1. hydroxylated monoclinic HfO₂(1̄11) with 2.3 terminal and 2.3 bridging OH/nm², reaction O-H* + O-Hf(OtBu)3* → (O)2Hf(OtBu)2* + tBuOH (later ligand exchange; following O-H* + Hf(OtBu)4 → O-Hf(OtBu)3* + tBuOH; the grafted Hf is bonded to two O of the surface), 1.31 nm² simulation cell: rev-vdW-DF2//r2SCAN+rVV10 (remark: r2SCAN+rVV10 missed its lab check on barriers; a higher saddle may lie on the way; a lower path may exist; may be largely strain; other bonds change too; the saddle may be that of another motion) overall barrier (largest rise from any state to a later one, desorption included) 1.92 eV
2. outward migration of boron at Nb(110), 1.6 B atoms/nm², from the most stable subsurface site within 2.15 Å of the surface to the most stable surface site: RPBE on rescaled rev-vdW-DF2 geometries (remark: not checked against measurements) overall barrier (without zero-point energy) 0.93 eV
3. fluorinated (1̄11) surface of monoclinic ZrO₂ with 18.0 F atoms per nm², ligand transfer F* + AlCl(CH3)2 → Cl* + AlF(CH3)2, which hands Cl to a top Zr atom (originally bonded to 5 F and 3 O; already with 1 Cl in place of as many F), in-plane supercell area: 1.33 nm2: HSE06-D3(BJ)//r2SCAN+rVV10 (remark: r2SCAN+rVV10 missed its lab check on barriers; a lower path may exist; a more strongly bound state lies off this path; the ligand ends on another atom; the starting surface has a lower form; the surface is metastable, as it has a lower form) overall barrier (largest rise from any state to a later one, desorption included) 1.61 eV
4. inward diffusion of F at the Si-terminated NiSi2(111) surface, the most weakly bound atom of an adsorbed layer of 5.9 F atoms/nm² (3 per cell), with the others left on the surface, from its most stable site on the surface to that up to 2.58 Å deep: rev-vdW-DF2 (remark: not checked against measurements; a whole plane shifted sideways, so it may depend on the slab's size; the saddle leads to a state with another adatom moved) overall barrier (without zero-point energy) 3.86 eV, zero-point correction to the barrier 0 eV, rate prefactor (300 °C) 6e+11 s⁻¹